the reactant complex of the gas-phase oxidative addition CuI + H2O → CuH(OH)I, singlet | PBE0-D3(BJ)//ωB97X-D3(BJ) (remark: not checked against measurements) | ΔH(298 K) relative to separated reactants: -95.3 kJ/mol
reactant complex (RC) of the protolysis ScCl₃(g) + PH₃(g) → Sc(PH₂)Cl₂(g) + HCl(g), 2S+1 = 1 | ωB97M-V//ωB97X-D3(BJ) (remark: not checked against measurements) | ΔH(298 K) relative to separated reactants: -85.3 kJ/mol
reactant complex of the gas-phase protolysis ScCp2Cl + HCOOH → Sc(HCOO)CpCl + CpH, 2S+1 = 1 | PW6B95-D3(BJ)//ωB97X-D3(BJ) (remark: not checked against measurements) | ΔH(298 K) relative to separated reactants: -107.3 kJ/mol
post-abstraction complex for Zn(C₂H₅)₂ + O → Zn(C₂H₄)(C₂H₅) + OH (gas phase), triplet multiplicity | PW6B95-D3(BJ)//ωB97X-D3(BJ) (remark: not checked against measurements) | ΔH(298 K) relative to separated reactants: -207.2 kJ/mol
product complex of the gas-phase reaction Hf(N(CH3)2)3Cp + HOSiH2OSiH2OH → Hf(OSiH2OSiH2OH)(N(CH3)2)2Cp + HN(CH3)2, singlet; path: direct proton transfer from the second OH; second reactant: a molecular model of a pair of neighbouring silanols; surface modeled: silica | PW6B95-D3(BJ)//ωB97X-D3(BJ) (remark: not checked against measurements) | ΔH(298 K) relative to separated reactants: -177.4 kJ/mol
reactant complex (RC) for the ligand-exchange reaction MoI₄ + SiH(CH₃)₃ → MoHI₃ + SiI(CH₃)₃ in the gas phase, triplet multiplicity | ωB97M-V//ωB97X-D3(BJ) (remark: not checked against measurements) | ΔH(298 K) relative to separated reactants: -40.8 kJ/mol
reactant complex of the gas-phase abstraction Ru(CH2CHCH2)2(cod) + OH → Ru(cyclo[CH2CH2CHCHCH2CHCHCH])(CH2CHCH2)2 + H2O, doublet; cod: 1,5-cyclooctadiene | ωB97M-V//ωB97X-D3(BJ) (remark: not checked against measurements) | ΔH(298 K) relative to separated reactants: -3.0 kJ/mol
the product complex of the gas-phase ligand exchange RhCl3 + SiH2Cl2 → RhHCl2 + SiHCl3, singlet | PW6B95-D3(BJ)//ωB97X-D3(BJ) (remark: not checked against measurements; a ground state's spin is unsure) | ΔH(298 K) relative to separated reactants: -196.7 kJ/mol
the reactant complex of the gas-phase ligand exchange Hf(N(CH3)2)3Cp + AlCl3 → Hf(N(CH3)2)3Cl + AlCpCl2, singlet | PW6B95-D3(BJ)//ωB97X-D3(BJ) (remark: not checked against measurements) | ΔH(298 K) relative to separated reactants: -199.6 kJ/mol
intermediate in the gas-phase ligand metathesis Ti(CH₃)Cl₃ + AlH(CH₃)₂ → TiHCl₃ + Al(CH₃)₃, spin singlet, original and newly formed bonds coexisting | ωB97M-V//ωB97X-D3(BJ) (remark: not checked against measurements) | ΔH(298 K) relative to separated reactants: -41.8 kJ/mol
pre-reaction complex for the gas-phase abstraction reaction WF₆ + GeH₃ → WF₅ + GeH₃F, S = 1/2 | r2SCAN-D4//ωB97X-D3(BJ) (remark: not checked against measurements; strong spin-orbit coupling is left out) | ΔH(298 K) relative to separated reactants: -0.5 kJ/mol
Rh(Me-amd)(CO)·CH₄ reactant complex preceding gas-phase oxidative addition to give RhH(Me-amd)(CH₃)(CO), singlet; Me-amd: N,N'-dimethylacetamidinate | PW6B95-D3(BJ)//ωB97X-D3(BJ) (remark: not checked against measurements) | ΔH(298 K) relative to separated reactants: -49.8 kJ/mol
gas-phase Ru(CH₂CHCHCH₂)(CO)₂·N₂O reactant complex for oxygen transfer giving RuO(CH₂CHCHCH₂)(CO)₂ + N₂, 2S+1 = 1 | PBE0-D3(BJ)//ωB97X-D3(BJ) (remark: not checked against measurements) | ΔH(298 K) relative to separated reactants: -22.8 kJ/mol
reactant complex of the gas-phase oxidative addition Ru(chd)(CO)2 + H2S → RuH(chd)(SH)(CO)2, singlet; chd: 1,3-cyclohexadiene | PW6B95-D3(BJ)//ωB97X-D3(BJ) (remark: not checked against measurements) | ΔH(298 K) relative to separated reactants: -80.5 kJ/mol
the product complex of the gas-phase ligand exchange Zn(C2H5)2 + Al(N(CH3)2)3 → Zn(N(CH3)2)(C2H5) + Al(N(CH3)2)2(C2H5), singlet | PBE0-D3(BJ)//ωB97X-D3(BJ) (remark: not checked against measurements) | ΔH(298 K) relative to separated reactants: -143.5 kJ/mol
reactant complex of the gas-phase protolysis Ir(hfac)(CO)2 + N2H4 → Ir(NH2NH)(CO)2 + Hhfac, singlet; Hhfac: hexafluoroacetylacetone (enol), hfac: hexafluoroacetylacetonate | PW6B95-D3(BJ)//ωB97X-D3(BJ) (remark: not checked against measurements) | ΔH(298 K) relative to separated reactants: -27.6 kJ/mol